{"compound": "interstitial O in amorphous In-Ga oxide (In:Ga = 1:2)", "system": "charge -1, with O bonded to Ga at 1.96 Å, In at 2.12 Å, In at 2.17 Å", "method": "r2SCAN", "remark": "a learned potential made the glass", "net Bader charge of that oxygen atom [e]": -1.04}
{"compound": "interstitial O in non-crystalline In-Zn oxide of metal ratio In:Zn = 5:1", "system": "q = -1, d(O–In) = 2.14, 2.25, 2.26 Å", "method": "r2SCAN", "remark": "a learned potential made the glass", "net Bader charge of that oxygen atom [e]": -0.99}
{"compound": "O interstitial in 3:1:1 (In:Ga:Zn) amorphous In-Ga-Zn oxide", "system": "charge -1, with O bonded to Ga at 1.86 Å, Zn at 1.95 Å, In at 2.06 Å", "method": "r2SCAN", "remark": "a learned potential made the glass", "net Bader charge of that oxygen atom [e]": -1.20}
{"compound": "interstitial O in amorphous InGaZnO4 (cooled at 3 K/ps)", "system": "charge -1, with O bonded to Zn at 1.98 Å, In at 2.15 Å, In at 2.20 Å, Ga at 2.29 Å", "method": "r2SCAN", "remark": "a learned potential made the glass", "net Bader charge of that oxygen atom [e]": -1.08}
{"compound": "interstitial O in non-crystalline In-Ga oxide of metal ratio In:Ga = 2:1", "system": "in the -1 charge state, where oxygen bonds to gallium at 1.99 Å and to indium atoms at 2.12 and 2.15 Å", "method": "r2SCAN", "remark": "a learned potential made the glass", "net Bader charge of that oxygen atom [e]": -1.07}
{"compound": "interstitial O in amorphous In-Ga-Zn oxide (In:Ga:Zn = 4:2:3)", "system": "charge -1, with O bonded to In at 2.13 Å, In at 2.22 Å, In at 2.32 Å", "method": "r2SCAN", "remark": "a learned potential made the glass", "net Bader charge of that oxygen atom [e]": -0.99}
{"compound": "interstitial O in non-crystalline In-Zn oxide of metal ratio In:Zn = 1:1", "system": "charge -1, with O bonded to Zn at 2.01 Å, In at 2.25 Å, In at 2.30 Å, Zn at 2.32 Å", "method": "r2SCAN", "remark": "a learned potential made the glass", "net Bader charge of that oxygen atom [e]": -1.09}
{"compound": "interstitial O in amorphous In-Ga-Zn oxide (In:Ga:Zn = 3:2:1)", "system": "charge -1, with O bonded to Ga at 1.93 Å, Ga at 1.99 Å, In at 2.14 Å", "method": "r2SCAN", "remark": "a learned potential made the glass; a lower form of another sort isn't counted", "net Bader charge of that oxygen atom [e]": -1.26}
{"compound": "O interstitial in 1:1:4 (In:Ga:Zn) amorphous In-Ga-Zn oxide", "system": "in the -1 charge state, where oxygen bonds to gallium at 1.89 Å and to zinc atoms at 1.95 and 1.95 Å", "method": "r2SCAN", "remark": "a learned potential made the glass", "net Bader charge of that oxygen atom [e]": -1.14}
{"compound": "O interstitial in 2:3:1 (In:Ga:Zn) amorphous In-Ga-Zn oxide", "system": "net defect charge -1, oxygen forming bonds of 1.89 and 2.07 Å to gallium and 2.10 Å to indium", "method": "r2SCAN", "remark": "a learned potential made the glass; a lower form of another sort isn't counted", "net Bader charge of that oxygen atom [e]": -1.02}
{"compound": "interstitial O in non-crystalline Ga-Zn oxide of metal ratio Ga:Zn = 1:1", "system": "charge -1, with O bonded to Ga at 1.83 Å, Zn at 1.98 Å, Ga at 2.00 Å", "method": "r2SCAN", "remark": "a learned potential made the glass", "net Bader charge of that oxygen atom [e]": -1.30}
{"compound": "interstitial O in non-crystalline Ga-Zn oxide of metal ratio Ga:Zn = 1:5", "system": "in the -1 charge state, where oxygen bonds to gallium at 1.92 Å and to zinc atoms at 1.96 and 2.05 Å", "method": "r2SCAN", "remark": "a learned potential made the glass", "net Bader charge of that oxygen atom [e]": -1.12}
{"compound": "interstitial O in non-crystalline Ga2O3", "system": "q = -1, d(O–Ga) = 1.83, 1.86, 2.13 Å", "method": "r2SCAN", "remark": "a learned potential made the glass", "net Bader charge of that oxygen atom [e]": -1.31}
{"compound": "O interstitial in 1:3:2 (In:Ga:Zn) amorphous In-Ga-Zn oxide", "system": "charge -1, with O bonded to In at 2.12 Å, Ga at 2.22 Å, In at 2.26 Å", "method": "r2SCAN", "remark": "a learned potential made the glass", "net Bader charge of that oxygen atom [e]": -0.93}
{"compound": "O interstitial in 5:1:6 (In:Ga:Zn) amorphous In-Ga-Zn oxide", "system": "charge -1, with O bonded to In at 2.10 Å, In at 2.17 Å", "method": "r2SCAN", "remark": "a learned potential made the glass", "net Bader charge of that oxygen atom [e]": -0.95}
{"compound": "O interstitial in 1:2:1 (In:Ga:Zn) amorphous In-Ga-Zn oxide", "system": "charge -1, with O bonded to Ga at 1.86 Å, Zn at 2.01 Å, In at 2.07 Å", "method": "r2SCAN", "remark": "a learned potential made the glass", "net Bader charge of that oxygen atom [e]": -1.26}
{"compound": "interstitial O in non-crystalline In-Ga oxide of metal ratio In:Ga = 1:1", "system": "net defect charge -1, oxygen forming bonds of 1.91 and 1.92 Å to gallium and 2.46 Å to indium", "method": "r2SCAN", "remark": "a learned potential made the glass", "net Bader charge of that oxygen atom [e]": -1.00}
{"compound": "O interstitial in 4:1:1 (In:Ga:Zn) amorphous In-Ga-Zn oxide", "system": "q = -1, d(O–In) = 2.24, 2.35, 2.45 Å", "method": "r2SCAN", "remark": "a learned potential made the glass", "net Bader charge of that oxygen atom [e]": -0.88}
{"compound": "interstitial O in non-crystalline In-Zn oxide of metal ratio In:Zn = 1:3", "system": "net defect charge -1, oxygen forming bonds of 1.96 and 1.98 Å to zinc and 2.19 Å to indium", "method": "r2SCAN", "remark": "a learned potential made the glass", "net Bader charge of that oxygen atom [e]": -0.94}
{"compound": "interstitial O in amorphous In-Ga-Zn oxide (In:Ga:Zn = 2:1:1)", "system": "charge -1, with O bonded to In at 2.13 Å, In at 2.16 Å, In at 2.25 Å", "method": "r2SCAN", "remark": "a learned potential made the glass", "net Bader charge of that oxygen atom [e]": -0.98}
{"compound": "interstitial O in amorphous In-Ga-Zn oxide (In:Ga:Zn = 10:1:1)", "system": "charge -1, with O bonded to Zn at 2.05 Å, In at 2.19 Å, In at 2.29 Å", "method": "r2SCAN", "remark": "a learned potential made the glass; a lower form of another sort isn't counted", "net Bader charge of that oxygen atom [e]": -0.95}
{"compound": "interstitial O in amorphous In-Ga oxide (In:Ga = 1:5)", "system": "charge -1, with O bonded to Ga at 1.87 Å, Ga at 1.94 Å, Ga at 2.00 Å", "method": "r2SCAN", "remark": "a learned potential made the glass; a lower form of another sort isn't counted", "net Bader charge of that oxygen atom [e]": -1.32}
{"compound": "O interstitial in 1:3:6 (In:Ga:Zn) amorphous In-Ga-Zn oxide", "system": "q = -1, d(O–Zn) = 1.95, 1.98, 2.02 Å", "method": "r2SCAN", "remark": "a learned potential made the glass", "net Bader charge of that oxygen atom [e]": -1.00}
{"compound": "interstitial O in non-crystalline In-Ga oxide of metal ratio In:Ga = 3:1", "system": "in the -1 charge state, where oxygen bonds to gallium at 2.02 Å and to indium atoms at 2.24 and 2.38 Å", "method": "r2SCAN", "remark": "a learned potential made the glass", "net Bader charge of that oxygen atom [e]": -0.94}